Calculated properties

splitting of surface-bound CH3CH(CH3)OH into surface-bound CH3C(CH3)OH and one H adatom on Ru(0001) with C6H5C2H5 preadsorbed at an areal density of 1.3 nm⁻², 1.59 nm² cell, PhEt: ethylbenzene by harmonic transition-state theory on rev-vdW-DF2 (remark: this method missed its lab check on clean surfaces' barriers; may be too fast, as any rise to the separated fragments isn't counted) → log10 of the forward rate constant in s⁻¹ at 200 °C 5.7, log10 of the forward rate constant in s⁻¹ at 300 °C 6.8, log10 of the forward rate constant in s⁻¹ at 400 °C 7.7
Ia-3 In2O3 containing 1.9×10²¹ I atoms/cm³ in place of 4.17% of the O atoms, periodically doped with neutral impurities, r2SCAN cell parameters from before doping, excluding SOC by HSE06 on r²SCAN geometries (remark: not checked against measurements) → Fermi level relative to the conduction band minimum 1.747 eV
platinum interstitial in amorphous Ru50Zr50, seeded in the largest open-volume sites and relaxed, site-averaged by PBEsol on r²SCAN geometries (remark: the same calculation in r2SCAN missed its lab check; a learned potential made the glass; single hops understate the barrier to diffusion) → minimum migration energy for one hop 1.21 eV
Sb-site-doped AlSb (F-43m) with 5.4×10²⁰ O atoms per cm³ (3.12% of that sublattice), periodic array of neutral dopants, undoped r2SCAN+rVV10 lattice, site symmetry 3m, no SOC by HSE06 on r²SCAN geometries (remark: not checked against measurements) → energy separation of the L valley from the lowest conduction band minimum in the undoped crystal 0.191 eV, change in L-valley energy upon doping, measured from the conduction band edge 0.060 eV, energy separation of the Γ valley from the lowest conduction band minimum in the undoped crystal 0.527 eV
single Mo atom adsorbed on monolayer 1T-PtSe2 by r²SCAN+rVV10 (remark: this method missed its lab check on metal adatoms; one such structure, met by chance) → adsorption energy of the atom from vacuum, after it has incorporated into or reconstructed the surface -4.427 eV
wurtzite AlN, osmium atom occupying an aluminum lattice site, charge -2, spin 3/2, about C3v symmetry, nucleus: Al with 4 N at 1.87 to 1.90 Å, 5.22 Å from the atom with the most spin, mean of 6 alike by HSE06 → ²⁷Al quadrupolar coupling constant 2.37 MHz, asymmetry of the EFG tensor 0.76, integrated spin magnetization in the atom's Voronoi volume 0.003 electrons, net s-electron spin within the atom's projector augmented-wave sphere 0.001 electrons, site-projected net spin of p character (PAW sphere) 0.001 electrons
the reaction Co(CH2CHCH2)(CO)3* → Co(CH2CHCH)(CO)3* + H* on Si-terminated CoSi2(111) precovered with 8.1 Cl per nm², 1.49 nm² cell by r²SCAN+rVV10//rev-vdW-DF2 (remark: the same calculation in rev-vdW-DF2 missed its lab check on clean surfaces' barriers; the barrier may be too high, as the path starts above the reactants' lowest state; the layer rearranges into a higher form than its reference, and a lower one may exist) → ETS relative to the gas-phase reactant 1.73 eV
tetragonal O4SiZr [I4_1/amd, no. 141], nitrogen atom occupying an oxygen lattice site paired with a vacant oxygen site, charge 0, spin 1/2, about Cs symmetry, nucleus: Zr with 1 N at 2.11 Å and 7 O at 2.14 to 2.34 Å, 3.55 Å from the atom with the most spin by r²SCAN on HSE06 geometries (remark: this charge is never the stable one) → quadrupolar coupling constant of ⁹¹Zr -31.5 MHz, integrated spin magnetization in the atom's Voronoi volume 0.027 electrons
C2H2 adsorbed on the AlCl-precovered (4.4 nm⁻²), Al/Co-terminated CoAl(110) surface, simulation cell of 0.91 nm² in the surface plane by RPBE//rev-vdW-DF2 (remark: the same calculation in rev-vdW-DF2 missed its lab check on clean surfaces) → adsorption energy ΔE_ads (exothermic negative) -2.21 eV, change in E_ads with respect to the pristine surface (positive = less strongly bound) 0.10 eV
non-crystalline Ga-Zn oxide of metal composition Ga:Zn = 5:1, H atom (neighbours Ga at 1.61 Å (which has 3 O); nearest O at 2.54 and 2.57 Å; H at 1.82 Å) at an O vacancy holding two H (charge +1; as two H on metals; the missing O was bonded to 2 Ga and 1 Zn; nearest metals Ga at 1.8 Å, Ga at 2.2 Å, Zn at 2.3 Å, Ga at 2.9 Å and Ga at 3.2 Å) by r2SCAN (remark: a learned potential made the glass; the structure isn't a minimum in HSE06; this form is never the stable one in HSE06) → ¹H Fermi contact hyperfine coupling 340 MHz, weakest principal hyperfine coupling to the hydrogen-1 nucleus 336 MHz, ¹H HFCC (intermediate-magnitude principal component) 339 MHz, ¹H hyperfine interaction along the principal axis of strongest coupling 346 MHz
α-cristobalite SiO2(101) with 4.9 single silanols per nm², band of the O-H stretch of weakly hydrogen-bonded OH bonded to La and Si (mixed with the O-H stretch of weakly hydrogen-bonded OH bonded to Si; one mode per cell) at the reacting site after the step La-O-H* + Hf(NMe2)4 → La-O-Hf(NMe2)3* + HNMe2 (earlier: LaCp3 binds at O-H and loses Cp as CpH, then H2O replaces the grafted group's Cp with OH, releasing CpH (twice)), 1.6 nm² cell by r²SCAN+rVV10 (remark: other bonds also changed, which the equation doesn't show; the product may have lower forms) → average bond length for the stretching mode 0.970 Å, axial component of the bond's Cartesian interatomic force constant 46.7 eV/Å², contrib. of named motion to band 79 %, hydrogen-bonding distance r(H···O) 2.43 Å
a-Si3N4 with 4.3 NH2/nm² and 4.3 NH/nm², C atom (bonded to H and 2 C; one of 3 alike) of intact adsorbed pyridine, at a coverage of 0.86/nm² by HSE06 ΔSCF on r²SCAN+rVV10 geometries (remark: not checked against measurements; one small patch, and a learned potential made the glass; the surface is metastable, as it has a lower form; less sure, as electrons probably drifted into a level that the hole pulls down) → ΔEB(C 1s) vs. C bonded to H and 2 C in pyridine gas, averaged over 3 such atoms -0.96 eV
clean In0.5Ga0.5As(110), surface Ga atom (bonded to 3 As, and to O of the adsorbate; 0.6 Å below the adsorbate-free surface's top heavy atom) beside intact adsorbed MoO2Cl2, at a coverage of 0.69/nm² by HSE06 ΔSCF on r²SCAN+rVV10 geometries (remark: its lab check passed, but had no case like this; the alloy is an ordered stand-in) → ΔEB(Ga 2p3/2) relative to the substrate line -0.01 eV
homogeneous gas reaction in which PtF6 and Al(CH3)2Cl swap ligands to yield PtClF5 and Al(CH3)2F by PBE0-D3(BJ)//ωB97X-D3(BJ) (remark: not checked against measurements; strong spin-orbit coupling is left out) → ΔH_rxn at 298 K -99.9 kJ/mol
free-standing wurtzite (P6_3mc) GaN(0001) slab with 6 cation layers, 2×2 slab, positive and negative faces covered with NH2⁻ and H⁺, respectively, at 1 per 35 Å² each by r²SCAN+rVV10 (remark: not checked against measurements; without spin, though a triplet is lower in r2SCAN+rVV10; it may have no barrier to the lower form; only metastable) → distance between cation planes 1 and 2, counting from the positively polarised side 2.601 Å, distance between cation planes 2 and 3, counting from the positively polarised side 2.587 Å, distance between cation planes 3 and 4, counting from the positively polarised side 2.582 Å, distance between cation planes 4 and 5, counting from the positively polarised side 2.586 Å, distance between cation planes 5 and 6, counting from the positively polarised side 2.599 Å
lone Hf adatom at a step of Mo(110) whose edge runs along a close-packed row by PBEsol (remark: the same calculation in r2SCAN+rVV10 missed its lab check on metal adatoms) → adatom adsorption energy at the lower step edge, referenced to the isolated atom (negative if bound) -7.700 eV
hydroxylated monoclinic HfO2(-111), with 2.3 terminal OH and 2.3 bridging OH per nm², reaction O-H* + O-SiCl3* → (O)2SiCl2* + HCl (later ligand exchange; following O-H* + SiCl4 → O-SiCl3* + HCl; the grafted Si is bonded to two O of the surface), 1.31 nm² cell by rev-vdW-DF2//r²SCAN+rVV10 (remark: r2SCAN+rVV10 missed its lab check on barriers; other bonds change too; the forward barrier counts from a state in which a bond has already changed; the path ends above the lowest product, and the step's own rise may be far lower; the saddle may be that of another motion) → overall barrier for reaction and desorption, taken as the largest uphill energy difference from any earlier to any later state 1.42 eV
two-step thermal ALD cycle Cu(dmap)2 → O3 depositing Cu on Cu(111), doses: 10 Pa for 2 s then 100 Pa for 10 s, with 5 s purges, dmap: 1-dimethylamino-2-propoxide by a mean-field microkinetic model on RPBE//rev-vdW-DF2 (worse than guessing on published processes) (remark: this model missed its lab check; deposition by the precursor itself is probably false at low temperatures; the growth of metal is probably false, as such processes give oxides; the precursor already loosens a ligand as it lands; the model has no sink for the precursor's carbon, so any that stays limits growth; saturation is unsure, as dense layers rebuild the surface; no growth of Cu; that may be false, as this functional puts deposition too far uphill) → net growth per cycle (GPC) of Cu at 400 °C 0.00 atoms/nm²
amorphous oxide with a metal composition of In:Ga:Zn = 3:2:1, O atom (neighbours Ga at 1.88 Å (which has 4 O), Ga at 1.95 Å (5 O), In at 2.18 Å (6 O), Zn at 2.22 Å (5 O); 3.56 Å from the defect) at interstitial H (charge -1; as H on metal; nearest metals Ga at 1.6 Å, Zn at 1.8 Å, Ga at 2.9 Å, Ga at 3.2 Å and In at 3.4 Å) by r²SCAN ΔSCF (remark: not checked against measurements; a learned potential made the glass; usually not the lowest form at this charge; without the cell's charged background, about 0.2 eV higher per unit of positive charge) → ΔBE(O 1s) relative to the O mean in the defect-free film 0.25 eV
Zr [P63/mmc], dissolved Sb by optB86b-vdW on r²SCAN geometries (remark: the same calculation in r2SCAN missed its lab check on differences between solutes) → equilibrium activation energy for diffusion by the vacancy mechanism, relative to its most stable site 2.96 eV
an extra Mg atom in amorphous WSi2, relaxed from the largest voids, mean over sites by RPBE on r²SCAN geometries (remark: not checked against measurements; a learned potential made the glass) → incorporation energy with respect to bulk Mg 0.07 eV
paratellurite (O2Te), vanadium atom occupying a tellurium lattice site by r2SCAN → nearest-neighbour V–O distance, charge state +1 1.66 Å, off-center distance of the V dopant, charge state +1 0.32 Å, nearest-neighbour V–O distance, charge state 0 1.74 Å, off-center distance of the V dopant, charge state 0 0.38 Å, nearest-neighbour V–O distance, charge state -2 1.77 Å, off-center distance of the V dopant, charge state -2 0.19 Å
aqueous cleavage of the Si-O bond of Si(OH)3-OPO(OH)2 (a cluster model of phosphosilicate glass) by HO2⁻ (keeping its O-O bond), with 3 extra explicit water molecules and 1 M etchant, via an associative route by ωB97M-V/SMD//B3LYP-D4 (remark: this method missed its lab check; the change with temperature is unreliable) → Δ‡G at 80 °C (greatest increase from the reactants or any preceding local minimum) 65.9 kJ/mol, decadic logarithm of the Eyring–Polanyi rate per bond in s⁻¹ at 80 °C with etchant at 1 mol dm⁻³ 3.1
alpha-Al2O3, rhenium atom occupying an aluminum lattice site, charge +1, spin 3/2, about C3 symmetry, nucleus: Al with 6 O at 1.85 to 1.97 Å, 3.3 Å from the atom with the most spin, mean of 3 alike by HSE06 → ²⁷Al quadrupolar coupling constant 1.78 MHz, asymmetry of the EFG tensor 0.07, integrated spin magnetization in the atom's Voronoi volume 0.005 electrons, net s-electron spin within the atom's projector augmented-wave sphere 0.002 electrons, site-projected net spin of p character (PAW sphere) 0.002 electrons, Nd↑ − Nd↓ in the atom's PAW sphere 0.001 electrons